First-principles data

| Compound | Symmetry | Case | Functional | Result |
|---|---|---|---|---|
| Mg2TlAlCl8 | Cmmm | at 0.5 GPa | PBE+D3 | electron band mass 0.57 m_0 |
| tetragonal AgCuSn | I4mm | - | PBE | density of states within about 0.2 eV of the Fermi energy 0.294 states/eV per atom; mean Fermi speed 10.40 10⁵ m/s |